Formula  Symmetry  Case  Theory  Remark  Result
hydroxyl-terminated wurtzite ZnO(0001) with bridging OH at a surface density of 5.6 nm⁻²  -  intact adsorbed HfCl4, coverage 0.92 per nm²  r2SCAN on r2SCAN+rVV10 geometries  the slab has an unscreened polarization field; a bond of the surface opens  ΔE<sub>vac</sub> (adsorbate-covered minus adsorbate-free surface) 1.96 eV
reaction Al(N(CH3)2)(Cp)* → Al(N(CH3)2)* + (Cp)* on Al/Cu-terminated θ-CuAl2(101)  -  -  harmonic transition-state theory on rev-vdW-DF2  this method missed its lab check on barriers  decadic logarithm of the forward rate coefficient in s⁻¹ at 200 °C 8.0; decadic logarithm of the forward rate coefficient in s⁻¹ at 300 °C 8.7; decadic logarithm of the forward rate coefficient in s⁻¹ at 400 °C 9.3; log10(k<sub>rev</sub>/s⁻¹) at 300 °C, per site at unit coverages 10.4
Al7BN8  Cm  Pd on B's site, an ordered alloy  r2SCAN  the spin is unsure  number of unpaired electrons (q = +2) 1; number of unpaired electrons (q = +1) 2; number of unpaired electrons (q = -2) 1; number of unpaired electrons (q = -3) 0.0; μ_Pd in the PAW sphere at defect charge state q = +2 0.38 Bohr magnetons; μ_Pd in the PAW sphere at defect charge state q = +1 0.79 Bohr magnetons
zinc-blende aluminium arsenide  -  (O<sub>As</sub>–v<sub>Al</sub>) defect complex, charge 0, C3v symmetry  RPBE at r2SCAN's lattice  the ground state's spin is unsure  mean bond length d_O–Al from the defect O to its 3 nearest Al atoms (64-atom host supercell, 1×1×1 k-mesh) 1.929 angstrom
formation of Si(CH<sub>3</sub>)<sub>3</sub>(OOH) and SiH<sub>3</sub>(NH<sub>2</sub>) from Si(CH<sub>3</sub>)<sub>3</sub>(NHSiH<sub>3</sub>) and H<sub>2</sub>O<sub>2</sub> in aqueous solution  -  undissociated molecules at 1 mol/L in pure water, no explicit solvent  ωB97M-V/C-PCM//B3LYP-D4  checked against only a few measurements  G(products) − G(reactants) at 25 °C -30.5 kJ/mol
m-phase Hf<sub>0.5</sub>Zr<sub>0.5</sub>O<sub>2</sub> (P21/c) containing aluminum at 9.38% and vanadium at 9.38% of all cations  -  stress-free, one quasi-random Hf13Zr13Al3V3O64 cell  HSE06 on r2SCAN+rVV10 geometries  not checked against measurements  offset of the highest occupied level from that of the polar Pca2_1 phase, aligned at the anions 0.08 eV; CBM position referenced to the CBM of the polar Pca21 phase, using anion alignment 0.35 eV
AlH3(N(CH3)3) adsorbed on Mo(110) precovered with 14.3 Al per nm²  -  1.12 nm² cell  r2SCAN+rVV10//rev-vdW-DF2  the same calculation in rev-vdW-DF2 missed its lab check on clean surfaces  surface binding energy of the adsorbate, E<sub>b</sub> (negative if bound) -2.14 eV
α-In<sub>2</sub>Se<sub>3</sub>-type monolayer AlInSe<sub>3</sub> (Se-Al-Se-In-Se, bottom to top)  -  the polar form is the one with its fourfold metal below, in the reversed form with its fourfold metal above, on the polar form's lattice  r2SCAN  not checked against measurements  total energy referenced to the polar state 199.40 meV per 5-atom cell; ΔV (vacuum above minus vacuum below) 1.549 V